Computed values

Within DFT (PBEsol), ZrAl3-type Pd3Tl in #139 (r2SCAN-relaxed structure) is found to have a ρ₀λ product along a (constant mean free path approximation) of 38.8 ×10⁻¹⁶ Ω m², a ρ₀λ product along c (constant mean free path approximation) of 47.1 ×10⁻¹⁶ Ω m² and a resistivity scaling figure of merit ρλ (constant-λ approximation, from orientation-averaged σ) of 41.2 ×10⁻¹⁶ Ω m².

PtCu3 in Pm-3m was studied in DFT (PBEsol) (remark: not checked against measurements), where its ρ₀λ product (constant mean free path approximation) equals 8.64 ×10⁻¹⁶ Ω m².